First-principles data

Calculations on a vacant N site adjacent to a substitutional Mn impurity at the Ga site in GaN (gallium mononitride) (charge 0, spin 5/2, about Cs symmetry, nucleus: Ga with 4 N at 1.92 to 1.97 Å, 3.25 Å from the atom with the most spin, mean of 2 alike) with DD-PBE0 on HSE06 geometries (remark: the isotropic part lacks core polarization) yield a Fermi contact term for ⁶⁹Ga of 8.44 MHz and a dipolar hyperfine coupling T(⁶⁹Ga) (A∥ = A_iso + 2T) of 0.69 MHz. Calculations on a substitutional Li impurity at the Ga site adjacent to a substitutional Li impurity at the Ga site in monoclinic gallium sesquioxide (charge -1, spin 1/2, on the Ga site with 4 O at a mean 1.84 Å and the Ga site with 4 O at a mean 1.84 Å, about C2 symmetry, nucleus: Ga with 4 O at 1.83 to 1.86 Å, 1.84 Å from the atom with the most spin, mean of 2 alike) with r2SCAN on HSE06 geometries (remark: the isotropic part lacks core polarization; in a test radical the isotropic part was over 25% off the all-electron value) yield a Fermi contact term for ⁶⁹Ga of -70.9 MHz and a dipolar hyperfine coupling T(⁶⁹Ga) (A∥ = A_iso + 2T) of 1.41 MHz.